HSE06 hybrid DFT gives the (001) surface of YNiAl3 (space group Pnma) (15.8 Å film) (remark: doubtful: it includes the strain energy of another functional's geometry) a surface energy of 1.8 J/m2. DFT (PBEsol) predicts that the (100) face of manganese iron hafnium silicide (MnFeHfSi₂) (space group I-4m2) (3.7 Å thick) has a surface energy of 2.4 J/m2. PBEsol+SOC predicts that the (101) surface of NdCoAsO (space group P4/nmm) (3.5 Å film) has a surface energy of 1.1 J/m2. HSE12s gives the (100) face of barium yttrium bismuth sulfide (Ba₂Y₂Bi₂S) (space group I4/mmm) (7.7 Å thick) (remark: doubtful: it includes the strain energy of another functional's geometry) a surface energy of 0.6 J/m2.